DFT results

At the r2SCAN meta-GGA level, H at an interstitial site in GaSb (q = +1) (remark: such values missed their lab check, which had only other elements; one k-point can split like atoms by about 0.3 eV) shows an initial-state Sb 3d core-level binding energy shift relative to the pristine crystal for an atom 1.8 Å from the defect center of 0.77 eV, an initial-state Ga 2p core-level binding energy shift relative to the pristine crystal for an atom 1.8 Å from the defect center of 0.51 eV, an initial-state Sb 3d core-level shift (CLS) in binding energy vs. pristine bulk, mean over 3 atoms 3.4 Å from the defect centre of 0.27 eV, an initial-state Ga 2p core-level shift (CLS) in binding energy vs. pristine bulk, mean over 3 atoms 3.5 Å from the defect centre of 0.25 eV, an initial-state Sb 3d core-level shift (CLS) in binding energy vs. pristine bulk, mean over 3 atoms 4.5 Å from the defect centre of 0.21 eV and an initial-state Ga 2p core-level shift (CLS) in binding energy vs. pristine bulk, mean over 3 atoms 4.5 Å from the defect centre of 0.22 eV.